DFT results

r²SCAN run on (010)-oriented ordered Si0.5Ge0.5 surface (P2_1/m), 7.8 Å film with H-terminated surfaces finished: CBM depth below vacuum = 3.26 eV
PBEsol+DMFT run on Mn2AlB2 MAB phase (Cmmm), Ge substituting for Al, 1 in 5 finished: largest long-lived d-shell local moment in the paramagnetic state = 0.480 μB, max. d-shell μ_inst = 1.877 μB
M11 run on Ni1 Pd3 S4 (P4_2/m), Va_S^{0} defect, periodic cell with 32 atoms (remark: doubtful: the run may have ended in a false, metastable or unconverged electronic or spin state) finished: theoretical largest energy gap near the Fermi level = 0.783 eV, theoretical E_gap (HOMO-LUMO) = 0.000 eV
GGA-PBEsol run on Ca4 Mg1 (I4/m) finished: V/N = 36.8 Å^3/atom
HSE run on Ag3 Te1 (C2/m) finished: D(E) averaged from about 0.4 eV below to about 0.4 eV above E_F = 0.171 states/eV per atom
HSE run on (110)-oriented CsCl-type LuCd surface (Pm-3m), slab thickness = 10.2 Å (remark: doubtful: it includes the strain energy of another functional's geometry) finished: surface energy σ = 1.13 J m-2
r2SCAN+SOC run on (110)-oriented Cs2 F6 Hg1 surface (Fm-3m), slab thickness = 6.4 Å (remark: doubtful: the gap is so narrow that the bands may be crossed or inverted) finished: theoretical smallest valence-to-conduction band gap at the same k-point = 0.022 eV
r²SCAN run on Ni6AgCu (P-1) finished: V/N = 11.4 Å^3/atom
vdW-DF-cx run on Ba3 O9 Pt2 Sr1 (P-3m1), Ca_Ba defect (9-fold site), substitution level 1/6 finished: D(E) averaged from about 0.4 eV below to about 0.4 eV above E_F = 0.658 states/eV per atom
HSE run on (100)-oriented Br1 Cs2 I3 Sn1 surface (Immm), slab thickness = 11.5 Å finished: CBM depth below vacuum = 3.11 eV
HSE06+D3(BJ) run on Al3 Br4 Ni1 Te4 (P1) finished: total magnetic moment per atom = 0.08 μ_B/atom
HSE run on Ca2PdAu, (010) film, about 9 Å thick (on the ordered crystal's own axes) finished: work function Φ = 2.96 eV
HSE12s run on (001)-oriented Fe1 Ni3 Pd1 surface (P-1), slab thickness = 10.7 Å (remark: doubtful: it includes the strain energy of another functional's geometry) finished: surface energy σ = 1.39 J m-2
DFT-LDA run on Ca1 I1 P1 Sr1 (R3m), Va_Sr^{0} defect, 28 atoms per supercell, pure elements as reference (remark: doubtful: it includes the strain energy of another functional's geometry) finished: E_form = 5.17 eV
HSE run on Au1 Cs1 H3 (I4/mmm) finished: theoretical smallest valence-to-conduction band gap at the same k-point = 3.889 eV
GGA-PBEsol run on Mg3La3IrPd2 (P-62m), (10-10) surface, 6.5 Å film finished: surface energy σ = 1.04 J m-2